Computed values

Within r2SCAN, the (11$\bar{2}$0) surface of Ba$_3$SrIrO$_6$ (R$\bar{3}$c) (terminated by 2 Ba over 2 O) is found to have an outer atoms move out from slab middle (Ba) of -0.21 Å.
The (110) surface of Sr$_5$Ge$_2$N$_6$ (C2/c) (terminated by N over Sr, GeN, Sr, N and Sr) was studied in r2SCAN, where its outer atoms move out from slab middle (N) equals -0.29 Å.
The (100) surface of BaDy$_2$S$_4$ (Pnma) (terminated by Ba over S) was studied in r²SCAN+rVV10, where its outer atoms move out from slab middle (Ba) equals -0.30 Å.
The (110) surface of spinel MgRh2O4 (Fd-3m) (ending in half a plane of O over half a plane of Rh, half a plane of O and MgRhO2) was studied in r2SCAN, where its outer atoms move out from slab middle (O) equals -0.06 Å.
The (001) surface of Sc$_2$V$_3$Si$_4$ (P4$_1$2$_1$2) (terminated by a half layer of V over Sc) was studied in r2SCAN, where its outer atoms move out from slab middle (V) equals -0.14 Å.
The (001) surface of CaAs$_2$ (P2$_1$/m) (terminated by As over Ca) was studied in r2SCAN, where its outer atoms move out from slab middle (As) equals -0.63 Å.
The (10$\bar{1}$0) surface of Rb$_2$Mo$_3$O$_9$(SeO$_3$) (P6$_3$) (terminated by O (out of MoO$_4$) over a half layer of Se, O, MoO$_3$ (out of MoO$_4$) and MoO$_2$) was studied in r2SCAN, where its outer atoms move out from slab middle (O) equals -0.09 Å.
Within r²SCAN+rVV10, the (101) surface of PbCl2-type barium bromochloride (Pnma) (terminated by Br over Ba) is found to have an outer atoms move out from slab middle (Br) of -0.10 Å.